Computed values

Calculations on SiCl<sub>3</sub>F* → SiCl<sub>2</sub>F* + Cl* on Si-terminated HfSi(210) (b < c < a) with rev-vdW-DF2 (remark: the saddle is mainly another motion than the bond's breaking) yield a breaking Si-Cl bond distance at the TS of 2.09 Å, a modulus of the imaginary harmonic frequency of the transition structure on a rigid slab of 86 cm⁻¹, a net Bader charge of the adsorbate at the transition state of -0.28 e and a zero-point energy correction to the forward activation energy of -0.02 eV.